Simulation summary

Calculations on Al₂GaP₃ [Imm2] with PET-OMat-S (machine-learned potential) yield an average volume per atom of 21 Å³ per atom.
With HSE06@PBE, we obtain for SnHf₂SiO₈ [Pm] a computed E_gap of 4.6 eV.
With MS2, we obtain for the neutral N vacancy (next to 3 Al, 1 In and 2 Sc) in Al₂InScN₄ [P2/m] (simulation box of 32 atoms) a computed maximum bandgap in the neighbourhood of the Fermi energy of 1.694 eV and a computed occupied-unoccupied gap of 0.000 eV.
With PBE+D3(BJ), we obtain for Sb replacing W (site 1 of 4) in W₂S₃Se [Pmm2] (doped with 25% antimony) a lattice parameter a of 3.259 Å, a unit-cell edge length b of 12.22 Å, a unit-cell parameter c of 5.853 Å, a ⟨d_NN⟩ (dopant site, 6-fold coordination) of 2.599 Å and a relative variation of the volume per atom of 7.623 %.